Computed values

DFT-r2SCAN predicts that an O atom (bonded to 2 Ga and 1 Zn; 2.56 Å from the defect) at an O vacancy (charge 0; the missing O was bonded to 1 Ga and 3 Zn; nearest metals Ga at 1.6 Å, Zn at 1.7 Å, Zn at 2.6 Å, Zn at 2.8 Å and Ga at 3.2 Å) in amorphous Ga-Zn-O with Ga:Zn = 1:5 (remark: not checked against measurements; a learned potential made the glass; with the core hole its sign may differ) has an initial-state O 1s binding energy relative to the average for oxygen in the defect-free film of -0.15 eV and a change in the atom's initial-state O 1s binding energy on introducing the defect of -0.04 eV.